{"formula": "Co3 Ni1 Pt2 Si3", "sg": "P3m1, no. 156", "xc": "DFT (r2SCAN)", "lattice parameter a [Å]": 3.809, "cell length c [Å]": 9.369}
{"formula": "Co1 Cr1 V4", "sg": "P4/mmm, no. 123", "case": "neutral point defect Co_{Cr}, 24-atom supercell, referenced to the pure elements", "xc": "hybrid DFT (HSE06)", "remark": "doubtful: it includes the strain energy of another functional's geometry", "E_f [eV]": -0.42}
{"formula": "Cl1 I2 Y2", "sg": "C2/m, no. 12", "case": "point defect Hf_{Y} (next to 1 Cl), 1-in-12 replacement", "xc": "rVV10", "computed max. energy gap near EF [eV]": 0.247, "computed energy gap between occupied and unoccupied states [eV]": 0.247}
{"formula": "Hf3 N1", "sg": "P6_322, no. 182", "xc": "hybrid DFT (HSE06)", "computed band-gap energy [eV]": 0.00}
{"formula": "Fe8 La1 Ni1 Y2", "sg": "R3m, no. 160", "xc": "MACE-MPA-0 (machine-learned potential)", "modulus of rigidity (Hill average) [GPa]": 46.13, "VRH Young's modulus [GPa]": 121.1, "highest Gamma-point phonon wavenumber of the calculated cell [cm⁻¹]": 227.1, "LaY2Ni9–LaY2Fe9 mixing energy (R-3m endmembers as reference) [meV/atom]": 19.11, "Poisson's ratio (Hill)": 0.313, "polycrystalline longitudinal elastic wave velocity vl [km/s]": 4.866}
{"formula": "ordered Zr0.5Ti0.5SeTe", "sg": "P3m1, no. 156", "case": "neutral point defect Te_{Se} (next to 3 Zr), 24-site supercell", "xc": "TASK", "DOS within ~0.4 eV of EF [states/eV per atom]": 0.286}
{"formula": "Pt2 S1 Se4 Ta1 Te1", "sg": "Cm, no. 8", "xc": "rev-vdW-DF2", "mean atomic volume [Å3/atom]": 22.0}
{"formula": "Al2 Au4 Cu1 Mg1", "sg": "R-3m, no. 166", "case": "neutral point defect O_{i}, 32-atom supercell, referenced to the pure elements", "xc": "DFT (r2SCAN)", "E_f [eV]": -2.36}
{"formula": "MgCd3Se4", "sg": "P3m1", "case": "neutral Cd vacancy (site 2 of 3), 32-atom cell, from the pure elements", "xc": "DFT-PBEsol", "remark": "doubtful", "E_f [eV]": 3.47}
{"formula": "MnAuCuAl", "sg": "F-43m", "xc": "DFT-PBEsol", "second-order elastic constant C12 [GPa]": 143.5, "second-order elastic constant C44 [GPa]": 85.92, "highest spin magnetic moment among all atomic sites [Bohr magnetons]": 3.512, "Poisson's ratio (Hill)": 0.410}
{"formula": "tavorite LiFeSO4F", "sg": "P-1", "case": "Te substituting for S, 1 in 4", "xc": "DFT (r2SCAN)", "remark": "doubtful: the moment doesn't fit the electron count, so bands are partly filled on this k-mesh", "total magnetization of the cell [Bohr magnetons]": 0.929, "highest spin magnetic moment among all atomic sites [Bohr magnetons]": 3.789}
{"formula": "Ag1 Bi1 Sn1(10-11)", "sg": "R-3m, no. 166", "case": "11.5 Å slab", "xc": "DFT-PBEsol", "E_vac − EF [eV]": 4.29}